Calculated properties

Ir2AgS4 in Fd-3m, wavelength: 555, thickness: 200 by PBEsol, for the best-conducting or the mean polarisation → lowest plasmon energy for the most conductive or the average polarisation 0.96 eV
MgCdAs in F-43m, wavelength: 800, thickness: 10 by PBEsol, for the best-conducting or the mean polarisation → lowest plasmon energy for the most conductive or the average polarisation 11.30 eV
CuMg2 in Pnma, wavelength: 633, thickness: 10 by r2SCAN, for the best-conducting or the mean polarisation → lowest plasmon energy for the most conductive or the average polarisation 11.89 eV
VTa2SiC in Cmcm by r2SCAN, for the best-conducting or the mean polarisation → lowest plasmon energy for the most conductive or the average polarisation 21.91 eV
CuCaGe in P-6m2 by r2SCAN, for the best-conducting or the mean polarisation → lowest plasmon energy for the most conductive or the average polarisation 2.18 eV
LiMgGa in Pnma by r2SCAN, for the best-conducting or the mean polarisation → lowest plasmon energy for the most conductive or the average polarisation 12.56 eV
Re2MoTi in Fm-3m by r2SCAN, for the best-conducting or the mean polarisation → lowest plasmon energy for the most conductive or the average polarisation 13.13 eV
CaGe in Cmcm by r2SCAN, for the best-conducting or the mean polarisation → lowest plasmon energy for the most conductive or the average polarisation 13.17 eV
LiMgIr in P63/mmc, wavelength: 633, thickness: 10 by PBEsol, for the best-conducting or the mean polarisation (remark: above a zero of ε1 at 3.01 eV that is too damped to count) → lowest plasmon energy for the most conductive or the average polarisation 13.93 eV
Mg3CaB4 in P-6m2, wavelength: 633, thickness: 10 by PBEsol, for the best-conducting or the mean polarisation → lowest plasmon energy for the most conductive or the average polarisation 3.82 eV
Ir2BaP2 in I4/mmm by r2SCAN, for the best-conducting or the mean polarisation → lowest plasmon energy for the most conductive or the average polarisation 13.80 eV
SrTlPb2 in P4/mmm, wavelength: 532, thickness: 10 by PBEsol, for the best-conducting or the mean polarisation → lowest plasmon energy for the most conductive or the average polarisation 10.76 eV
NiThAsN in P4/nmm by r2SCAN+rVV10, for the best-conducting or the mean polarisation → lowest plasmon energy for the most conductive or the average polarisation 1.14 eV
Bi2Pt2Ba in I4/mmm, wavelength: 633, thickness: 10 by PBEsol, for the best-conducting or the mean polarisation (remark: above a zero of ε1 at 0.97 eV that is too damped to count) → lowest plasmon energy for the most conductive or the average polarisation 10.69 eV
GaCuSr in P63/mmc by r2SCAN, for the best-conducting or the mean polarisation → lowest plasmon energy for the most conductive or the average polarisation 11.33 eV
Cu2SrAs2 in I4/mmm by r2SCAN, for the best-conducting or the mean polarisation → lowest plasmon energy for the most conductive or the average polarisation 14.63 eV
cubic NbBaO3 by r2SCAN+rVV10, for the best-conducting or the mean polarisation → lowest plasmon energy for the most conductive or the average polarisation 2.13 eV
Pb2MgCa in Fm-3m by r2SCAN, for the best-conducting or the mean polarisation (remark: above a zero of ε1 at 3.05 eV that is too damped to count) → lowest plasmon energy for the most conductive or the average polarisation 12.63 eV
ZrGeSb in Pnma, wavelength: 633, thickness: 10 by PBEsol, for the best-conducting or the mean polarisation → lowest plasmon energy for the most conductive or the average polarisation 16.94 eV
InMgCa in Pnma by r2SCAN, for the best-conducting or the mean polarisation → lowest plasmon energy for the most conductive or the average polarisation 11.04 eV
CdPtCa2 in Fm-3m by r2SCAN, for the best-conducting or the mean polarisation (remark: above a zero of ε1 at 4.41 eV that is too damped to count) → lowest plasmon energy for the most conductive or the average polarisation 9.25 eV
GeSbTe2 in R-3m by r2SCAN, for the best-conducting or the mean polarisation → lowest plasmon energy for the most conductive or the average polarisation 5.93 eV
BiSrI in P4/nmm by r2SCAN, for the best-conducting or the mean polarisation → lowest plasmon energy for the most conductive or the average polarisation 2.53 eV
VZrSb in I4/mmm by r2SCAN, for the best-conducting or the mean polarisation → lowest plasmon energy for the most conductive or the average polarisation 18.46 eV
Sc2NiPd in Fm-3m by r2SCAN, for the best-conducting or the mean polarisation → lowest plasmon energy for the most conductive or the average polarisation 11.55 eV
SnZnK7Rb in P3m1, wavelength: 633, thickness: 10 by r2SCAN, for the best-conducting or the mean polarisation → lowest plasmon energy for the most conductive or the average polarisation 2.28 eV
Y2SbO2 in I4/mmm by r2SCAN, for the best-conducting or the mean polarisation → lowest plasmon energy for the most conductive or the average polarisation 2.30 eV
CaAl in Cmcm by r2SCAN, for the best-conducting or the mean polarisation (remark: above a zero of ε1 at 4.22 eV that is too damped to count) → lowest plasmon energy for the most conductive or the average polarisation 11.71 eV
ZnAuLi in P3m1 by r2SCAN, for the best-conducting or the mean polarisation → lowest plasmon energy for the most conductive or the average polarisation 10.39 eV
FeTi in Pm-3m by r2SCAN, for the best-conducting or the mean polarisation → lowest plasmon energy for the most conductive or the average polarisation 10.30 eV
NbTa2 in I4/mmm by r2SCAN, for the best-conducting or the mean polarisation → lowest plasmon energy for the most conductive or the average polarisation 13.82 eV
Ti2SbP in P63/mmc by r2SCAN, for the best-conducting or the mean polarisation (remark: above a zero of ε1 at 0.32 eV that is too damped to count) → lowest plasmon energy for the most conductive or the average polarisation 18.82 eV